Formula	System	Theory	Remark	²⁷Al isotropic hyperfine coupling constant [MHz]	b(²⁷Al) = (A_∥ − A_iso)/2 [MHz]
Al1 N1	complex formed by a N interstitial and a N interstitial, charge -1, spin 1/2, about C1 symmetry, nucleus: Al with 4 N at 1.82 to 1.90 Å, 4.18 Å from the atom with the most spin	r²SCAN on HSE06 geometries	the isotropic part lacks core polarization	8.31	1.75